PBEsol on r²SCAN geometries run on an extra Zn atom in hydrogenated amorphous silicon nitride (SiN:H) with 20% H, charge 0, mean over cells (remark: not checked against measurements; the glass is a bond-switching model; a lower path may be missing; the guest binds to a flaw of the glass in some cells) finished: migration barrier over 10 Å from the lowest-energy site = 2.06 eV
r2SCAN meta-GGA run on an extra Rh atom in fluorosilicate glass (SiOF) with 7% F, charge 0, mean over cells (remark: not checked against measurements; the glass is a bond-switching model) finished: migration barrier over 10 Å from the lowest-energy site = 0.83 eV